Task: estimate the DFT (PBEsol) result for Mo₂CuAl [P4/mmm, No. 123] (lattice fixed to that of Ti₂CuAl).
Answer: ρλ figure of merit for basal-plane transport 8.161 10⁻¹⁶ Ω m² and c-axis resistivity–mean free path product 14.86 10⁻¹⁶ Ω m²

Task: estimate the optB88-vdW result for AgTeF₆ [Fm-3m, No. 225].
Answer: volume per atom 20.3 A^3/atom